AlCuO8W2 in P2, #3; MACE-MPA-0 (machine-learned potential) (remark: without LO-TO splitting); highest zone-center phonon frequency: 785 cm-1